Simulation summary

reduction half-reaction [WO(OH)2(H2O)3]⁺ + H⁺ + e⁻ ⇌ [W(OH)3(H2O)3]⁺ in aqueous solution by r²SCAN-D4/SMD//B3LYP-D4 with 12 explicit outer waters (remark: the method's mean absolute error on like measurements is 0.30 V) => standard reduction potential vs SHE -0.99 V
the aqueous half-reaction [TiCl(H2O)5]³⁺ + e⁻ ⇌ [TiCl(H2O)5]²⁺ by ωB97M-V/SMD//B3LYP-D4 with 12 explicit outer waters (remark: the method's mean absolute error on like measurements is 0.19 V) => standard reduction potential vs SHE 0.88 V
aqueous half-reaction [Cu(CH4N2S)(H2O)5]²⁺ + e⁻ ⇌ [Cu(CH4N2S)(H2O)3]⁺ + 2 H2O, ligand, in any protonation state: thiourea by PBE0-D3(BJ)/SMD//B3LYP-D4 with no outer waters and a literature proton hydration energy (remark: the same calculation in ωB97M-V/SMD missed its lab check; the method's mean absolute error on like measurements is 0.38 V; a structure keeps a stray imaginary mode) => standard reduction potential vs SHE 0.84 V
aqueous half-reaction [Sn(OH)3(H2O)3]⁺ + 2 H⁺ + 2 e⁻ ⇌ [Sn(OH)(H2O)3]⁺ + 2 H2O by ωB97M-V/SMD//B3LYP-D4 with no outer waters (remark: this method missed its lab check; the method's mean absolute error on like measurements is 0.49 V) => standard reduction potential vs SHE 0.38 V
the aqueous half-reaction [CrO2F3]⁻ + H2O + 3 H⁺ + 3 e⁻ ⇌ [CrF3(OH)(H2O)2]⁻ by LC-ωPBE-D3(BJ)/SMD//B3LYP-D4 with no outer waters (remark: the same calculation in ωB97M-V/SMD missed its lab check; the method's mean absolute error on like measurements is 0.44 V) => standard reduction potential vs SHE 1.58 V
aqueous half-reaction [CrO2F2(OH)]⁻ + H2O + 3 H⁺ + 3 e⁻ ⇌ [CrF2(OH)2(H2O)2]⁻ by r²SCAN-D4/SMD//B3LYP-D4 with no outer waters (remark: the same calculation in ωB97M-V/SMD missed its lab check; the method's mean absolute error on like measurements is 0.26 V) => standard reduction potential vs SHE 0.88 V
aqueous half-reaction [SnF(H2O)5]³⁺ + 2 e⁻ ⇌ [SnF(H2O)3]⁺ + 2 H2O by PBE0-D3(BJ)/SMD//B3LYP-D4 with no outer waters and a literature proton hydration energy (remark: the same calculation in ωB97M-V/SMD missed its lab check; the method's mean absolute error on like measurements is 0.38 V) => standard reduction potential vs SHE 1.11 V
aqueous half-reaction [MoOF4(OH)]²⁻ + H⁺ + e⁻ ⇌ [MoF4(OH)2]²⁻ by ωB97M-V/C-PCM//B3LYP-D4 with no outer waters (remark: the same calculation in ωB97M-V/SMD missed its lab check) => standard reduction potential vs SHE -0.22 V
aqueous half-reaction [Co(OH)3(H2O)3] + H⁺ + e⁻ ⇌ [Co(OH)2(H2O)4] by ωB97M-V/SMD//B3LYP-D4 with 12 explicit outer waters (remark: the method's mean absolute error on like measurements is 0.19 V) => standard reduction potential vs SHE 1.55 V
aqueous half-reaction [SnCl2(H2O)4]²⁺ + 2 e⁻ ⇌ [SnCl2(H2O)2] + 2 H2O by ωB97M-V/SMD//B3LYP-D4 with no outer waters and a literature proton hydration energy (remark: this method missed its lab check; the method's mean absolute error on like measurements is 0.49 V) => standard reduction potential vs SHE 0.97 V
aqueous half-reaction [Ru(OH)5(H2O)]⁻ + H⁺ + e⁻ ⇌ [Ru(OH)4(H2O)2]⁻ by r²SCAN-D4/SMD//B3LYP-D4 with no outer waters (remark: the same calculation in ωB97M-V/SMD missed its lab check; the method's mean absolute error on like measurements is 0.26 V) => standard reduction potential vs SHE -0.22 V
the aqueous half-reaction [Cu(C2H4NO2)(H2O)4]⁺ + e⁻ ⇌ [Cu(C2H4NO2)(H2O)] + 3 H2O, ligand, in any protonation state: glycinate by PBE0-D3(BJ)/SMD//B3LYP-D4 with 12 explicit outer waters (remark: the method's mean absolute error on like measurements is 0.19 V) => standard reduction potential vs SHE 0.11 V
the aqueous half-reaction [RuO4] + e⁻ ⇌ [RuO4]⁻ by r²SCAN-D4/SMD//B3LYP-D4 with 12 explicit outer waters (remark: the method's mean absolute error on like measurements is 0.30 V) => standard reduction potential vs SHE 0.94 V
reduction [PtCl3(OH)2(H2O)]⁻ + 2 H⁺ + 2 e⁻ → [PtCl3(H2O)]⁻ + 2 H2O in aqueous solution by DLPNO-CCSD(T)/CBS//B3LYP-D4 plus ωB97M-V/SMD solvation with no outer waters (remark: the same calculation in ωB97M-V/SMD missed its lab check; the method's mean absolute error on like measurements is 0.29 V; a species may have a lower form) => standard reduction potential vs SHE 1.22 V
aqueous half-reaction [Ce(HO2)(H2O)7]³⁺ + e⁻ ⇌ [Ce(HO2)(H2O)6]²⁺ + H2O, ligand, in any protonation state: peroxide by ωB97M-V/SMD//B3LYP-D4 with 12 explicit outer waters (remark: the method's mean absolute error on like measurements is 0.19 V) => standard reduction potential vs SHE 1.51 V
aqueous half-reaction [Fe(OH)(H2O)5]²⁺ + e⁻ ⇌ [Fe(OH)(H2O)5]⁺ by ωB97M-V/C-PCM//B3LYP-D4 with no outer waters and a literature proton hydration energy (remark: the same calculation in ωB97M-V/SMD missed its lab check) => standard reduction potential vs SHE 1.29 V
the aqueous half-reaction [MoO(OH)3(H2O)] + H2O + H⁺ + e⁻ ⇌ [Mo(OH)4(H2O)2] by ωB97M-V/SMD//B3LYP-D4 with 12 explicit outer waters (remark: the method's mean absolute error on like measurements is 0.19 V) => standard reduction potential vs SHE -0.16 V
the aqueous half-reaction [MoO2F4]²⁻ + e⁻ ⇌ [MoO2F4]³⁻ by ωB97M-V/SMD//B3LYP-D4 with 12 explicit outer waters (remark: the method's mean absolute error on like measurements is 0.19 V) => standard reduction potential vs SHE -0.41 V
aqueous half-reaction [Cu(C4H4NO2)(H2O)4]⁺ + e⁻ ⇌ [Cu(C4H4NO2)(H2O)] + 3 H2O, ligand, in any protonation state: succinimidate by r²SCAN-D4/SMD//B3LYP-D4 with 12 explicit outer waters (remark: the method's mean absolute error on like measurements is 0.30 V) => standard reduction potential vs SHE 0.19 V
the aqueous half-reaction [RuO(OH)4] + H2O + 2 H⁺ + 2 e⁻ ⇌ [Ru(OH)4(H2O)2] by ωB97M-V/SMD//B3LYP-D4 with 12 explicit outer waters (remark: the method's mean absolute error on like measurements is 0.19 V; a structure keeps a stray imaginary mode) => standard reduction potential vs SHE 1.45 V
aqueous half-reaction [SnCl(H2O)5]³⁺ + 2 e⁻ ⇌ [SnCl(H2O)3]⁺ + 2 H2O by ωB97M-V/SMD//B3LYP-D4 with 12 explicit outer waters (remark: the method's mean absolute error on like measurements is 0.19 V) => standard reduction potential vs SHE 0.27 V
aqueous half-reaction [Mn(NH3)4(H2O)2]³⁺ + e⁻ ⇌ [Mn(NH3)4(H2O)2]²⁺ by ωB97M-V/SMD//B3LYP-D4 with 12 explicit outer waters (remark: the method's mean absolute error on like measurements is 0.19 V) => standard reduction potential vs SHE 1.01 V
aqueous half-reaction [SeO3(OH)]⁻ + 2 H⁺ + 2 e⁻ ⇌ [SeO2(OH)]⁻ + H2O by PBE0-D3(BJ)/SMD//B3LYP-D4 with no outer waters (remark: the same calculation in ωB97M-V/SMD missed its lab check; the method's mean absolute error on like measurements is 0.38 V) => standard reduction potential vs SHE 0.89 V
the aqueous half-reaction [V(OH)2(H2O)4]⁺ + H⁺ + e⁻ ⇌ [V(OH)(H2O)5]⁺ by PBE0-D3(BJ)/SMD//B3LYP-D4 with 12 explicit outer waters (remark: the method's mean absolute error on like measurements is 0.19 V) => standard reduction potential vs SHE -0.27 V